Simulation summary

PBEsol + Landauer transport gives Sc solute at the Σ17(410)[001] STGB in fcc Cu (taking the place of copper atoms, 3.79 solute atoms per square nanometre) (remark: the same calculation in r2SCAN missed its lab check on pure metals' clean boundaries; may not be converged) a specific resistance added to the clean boundary's of 0.126 fΩ m², a specific resistance of 0.254 fΩ m², a mean electron reflection probability of 22.5 % and a Landauer conductance per area of 0.8837 ×10¹⁵ S/m². r²SCAN + Landauer transport gives Mg segregated to the Σ3 (111)[1-10] symmetric tilt GB in body-centred cubic W (taking the place of tungsten atoms, 5.75 solute atoms per square nanometre) (remark: this method missed its lab check on pure metals' clean boundaries; may not be converged) a specific resistance added to the clean boundary's of 1.38 fΩ m², a specific resistance of 2.85 fΩ m², a mean electron reflection probability of 70.6 % and a Landauer conductance per area of 0.2482 ×10¹⁵ S/m².